DFT results

intermetallic Ti6Ni7Ga16 (Fm-3m) by r2SCAN -> magnetic moment per atom 0.00 μB per atom
Ti2AsTe2 (R-3m), (0001) surface by optB86b-vdW -> work function φ 5.07 eV
ordered GaSb0.125As0.875 (F-43m) by r²SCAN+rVV10 -> particle elongation (Gibbs–Wulff construction) 1, Wulff shape flatness 1, area fraction of the dominant facet family in the Wulff shape 86 %, weighted surface energy of the Wulff shape 0.823 J/m2, formation energy at a particle size of 5 nm -0.239 eV atom⁻¹, sphericity of the Wulff shape 0.93
barium zinc fluoride BaZnF4 (Cmc2_1) by HSE06 -> ΔH_f -3.28 eV atom⁻¹
neodymium zirconium antimonide NdZrSb (I4/mmm) by r²SCAN+rVV10 -> atomic volume 26.7 Å^3/atom
sodium hafnium telluride NaHf5Te10 (P-1) by r²SCAN+rVV10 -> magnetic moment per atom 0.00 μB per atom
willemite (Zn2SiO4), Cu at the Zn position by r²SCAN, against HSE06's band edges -> donor ionization energy 3.86 eV, defect acceptor level above the valence band edge 3.53 eV, deepest defect level measured from the nearest band edge 1.30 eV, defect-related photoluminescence (PL) peak energy 2.47 eV, defect capture barrier E_b (classical) 1.43 eV
calcium beryllium oxide CaBeO2 (P3_121) by r2SCAN -> G 86 GPa, modulus of elasticity in tension 216 GPa
Sb4Te3 (R-3m) by r²SCAN+D4 -> mass density 6.36 g cm⁻³, energy relative to competing phases 7 meV/atom, electronic density of states at the Fermi level N(E_F) 0.03 per eV per atom
(1 0 1)-oriented intermetallic Tb2Ir2Pb surface (C2/c) by r2SCAN -> specific surface energy 1.08 J/m2
ordered Sn0.75Ge0.25O2 (Immm), interstitial P by the study of a defect (r²SCAN, against HSE06's band edges) -> E_form (mid-gap Fermi level, growth conditions favoring the defect) -0.29 eV, midgap interstitial formation energy E_form relative to the elemental phase -2.11 eV
nickel gallium selenide NiGa2Se4 (P-3m1) by r2SCAN -> atomic volume 23.3 Å^3/atom
AgAu (R-3m), (0001) surface by r2SCAN -> specific surface energy 0.94 J/m2
Ca2Zr2O5Cl2 (I4/mmm) by r²SCAN+rVV10 -> atomic volume 17.0 Å^3/atom
Cd2ZnTe2Se (Cmc21), neutral Se vacancy, Se-rich by r²SCAN+rVV10 -> E_form 3.08 eV
SbAsS3 (Pnma) by r²SCAN+rVV10 -> magnetic moment per atom 0.00 μB per atom
zinc aluminum oxide Zn2Al2O5 (R3m) by an optimally tuned hybrid (PBE-based) -> tuned short-range exact-exchange mixing parameter 34.5 %, spread Ω of the Wannier function used in the optimal tuning 0.81 Å²
intermetallic Ti4ZnAl11 (P4/mmm) by r2SCAN -> bulk modulus B_0 116 GPa
barium gold zinc germanide BaAuZn2Ge (I4mm) by r2SCAN -> magnetic moment per atom 0.00 μB per atom
(0 0 1)-oriented alpha-Y2Si2O7 surface by r2SCAN -> E_ad of H2O on a metal(loid) cation -1.09 eV, E_ad of NH3 on a metal(loid) cation -1.08 eV, H2O adsorption energy minus NH3 adsorption energy on a metal/metalloid cation -0.01 eV
ScZr2NbC4 (R-3m), neutral C vacancy by r2SCAN -> vacancy-induced change in total magnetic moment 0.00 Bohr magnetons
sodium hafnium oxide Na2HfO3 (C2/m) by G0W0 with spin-orbit coupling -> calculated energy gap 7.32 eV
intermetallic SrMg2Au (Cmcm), neutral Mg vacancy, Mg-rich by r2SCAN -> E_form 1.19 eV
intermetallic ZrNi2Zn3 (Imm2) by r2SCAN -> atomic volume 13.8 Å^3/atom